## Ag4SiGeS6 (Cm), under 8 GPa
HSE06 results
calculated bandgap: 2.06 eV

## Ti2SnN (P63/mmc), +1% biaxial strain in the (0001) plane
r2SCAN results
cell parameter a: 3.189 Å
cell parameter along the c axis: 13.34 Å
mass per unit volume: 6.457 g/cm3
avg. NN distance r_NN: 2.322 Å
shortest N–X distance (X in the first shell): 2.115 Å
longest N bond length in the first coordination shell: 2.115 Å